Calculated properties

A (1 0 0) slab of orthorhombic platinum monogermanide (5.7 Å film) was studied in LDA (remark: doubtful), where its N(E) within ~0.2 eV of E_F equals 0.570 states/eV per atom. Within PBEsol, the (110) surface of VAuZn2 (P4/mmm) (3.9 Å film) is found to have a N(E) within ~0.2 eV of E_F of 0.680 states/eV per atom. A (001)-oriented slab of Te (tellurium) (about 10 Å thick, with S for the outermost Te) was studied in WC (remark: doubtful), where its N(E) within ~0.2 eV of E_F equals 1.009 states/eV per atom. Within PBEsol, the (001) surface of Nb4N5 (I4/m) (8.6 Å film) is found to have a N(E) within ~0.2 eV of E_F of 0.382 states/eV per atom. A (11-20)-oriented slab of NiAl (nickel monoaluminide) (about 8 Å thick ({110} on the underlying cubic axes), with In for the outermost Al) was studied in rev-vdW-DF2, where its N(E) within ~0.2 eV of E_F equals 0.706 states/eV per atom. The (110) surface of TiVN2 (P4/mmm) (10.3 Å film) was studied in PBEsol, where its N(E) within ~0.2 eV of E_F equals 0.676 states/eV per atom. A (110) film of PtNiZn2 (about 9 Å thick ({101} on the underlying tetragonal axes)) was studied in PBE, where its N(E) within ~0.2 eV of E_F equals 0.391 states/eV per atom. A (0 0 1) slab of Ir2Al9 (P21/c, monoclinic) (4.4 Å film) was studied in PBE, where its N(E) within ~0.2 eV of E_F equals 0.504 states/eV per atom. A (11-20) slab of CoCu (P-6m2, hexagonal) (6.1 Å film) was studied in PBE, where its N(E) within ~0.2 eV of E_F equals 1.040 states/eV per atom, its spin polarisation of the electronic states near the Fermi level equals -71.07 % and its maximum local spin moment equals 1.813 μB. A (001) film of PtCu2Al2 (about 13 Å thick ({110} on the underlying tetragonal axes), with Co for the outermost Cu) was studied in r2SCAN, where its N(E) within ~0.2 eV of E_F equals 0.339 states/eV per atom, its spin polarisation of the electronic states near the Fermi level equals -21.11 % and its maximum local spin moment equals 1.629 μB. A two-dimensional crystal of NbSe2 (niobium(IV) selenide) (P63/mmc, hexagonal) (4 layers) was studied in vdW-DF-C09, where its N(E) within ~0.2 eV of E_F equals 0.921 states/eV per atom. The (11-20) surface of PdZn (R-3m) (8.5 Å film) was studied in PBE, where its N(E) within ~0.2 eV of E_F equals 0.346 states/eV per atom. A (0001) slab of Li3Al2 (R-3m, rhombohedral) (14.0 Å film) was studied in optB88-vdW, where its N(E) within ~0.2 eV of E_F equals 0.430 states/eV per atom. Within WC, HfNi2Sb (P63/mmc) is found to have a N(E) within ~0.2 eV of E_F of 0.700 states/eV per atom. IrNiGeSi (Pmn21, orthorhombic) was studied in PBE, where its N(E) within ~0.2 eV of E_F equals 0.191 states/eV per atom. The (001) surface of δ′-Ti2N (I41/amd) (6.7 Å film) was studied in PBE, where its N(E) within ~0.2 eV of E_F equals 0.716 states/eV per atom.